Simulation summary

Compound	Case	Method	Remark	lg θ_eq for molecular adsorption at 250 °C, with no reactions considered
bare Mo(110)	tetrakis(dimethylamido)hafnium adsorbed on a full inhibitor layer of aniline (bound by aniline → C6H6N* + ½ H2; 2.6 per nm²), 1.54 nm² cell, gas at 10 Pa	transition-state theory on r2SCAN+rVV10	not checked against measurements; with estimated vibrations	-7.5
TiN(111) + 1 ML O (next-layer N sites) + 1/3 ML H (on O)	tricarbonyl(1,3-cyclohexadiene)ruthenium adsorbed, 0.93 nm² cell, gas at 10 Pa	transition-state theory on optB88-vdW//r2SCAN+rVV10	not checked against measurements	-5.8
amorphous MoO3 with 4.1 OH per nm² (a model of molybdenum's native oxide)	HfCl4 adsorbed on a full inhibitor layer of (dimethylamino)trimethylsilane (bound by SiMe3(NMe2) + H* → SiC3H9* + C2H7N; 2.7 per nm²), less one molecule per cell,, 1.46 nm² cell, gas at 10 Pa	transition-state theory on optB88-vdW//r2SCAN+rVV10	not checked against measurements; one patch of a glass that a learned potential made; with estimated vibrations	-1.2
methyl-terminated amorphous SiO2 with residual OH (2.8 Si-CH3 and 1.4 OH per nm²), a model of SiOCH	trihydrido(trimethylamine)aluminium adsorbed, 1.45 nm² cell, gas at 10 Pa	transition-state theory on ωB97M-V//r2SCAN+rVV10	not checked against measurements; one patch of a glass that a learned potential made; the slab may have a lower form	-5.5
bare Cu(111)	H2O adsorbed on a full inhibitor layer of acetylacetone (enol) (bound by Hacac → C5H7O2* + ½ H2; 2.7 per nm²), 1.48 nm² cell, gas at 10 Pa	transition-state theory on r2SCAN+rVV10	this method missed its lab check on layers' densities and losses; includes a rearrangement of the surface	-5.8
amorphous Al2O3 with 7.2 OH/nm²	trimethylaluminium adsorbed on a full inhibitor layer of aniline (bound by aniline + OH* → C6H6N* + H2O; 4.5 per nm²), less one molecule per cell,, 1.11 nm² cell, gas at 10 Pa	transition-state theory on r2SCAN+rVV10	not checked against measurements; one patch of a glass that a learned potential made; the slab has a lower form; with estimated vibrations	-2.8
hydroxylated m-ZrO2(-111) with 4.5 bridging OH/nm²	butylphosphonic acid adsorbed, 1.33 nm² cell, gas at 10 Pa	transition-state theory on optB88-vdW//r2SCAN+rVV10	not checked against measurements; includes a rearrangement of the surface	0.0
Si(100) (2×1) reconstructed surface with every dimer atom capped by one H	HfCl4 adsorbed on a full inhibitor layer of butylphosphonic acid (bound by BuPO3H2 + H* → PC4H10O3* + H2; 5.1 per nm²), less one molecule per cell,, 1.18 nm² cell, gas at 10 Pa	transition-state theory on HSE06-D3(BJ)//r2SCAN+rVV10	not checked against measurements; with estimated vibrations	-3.3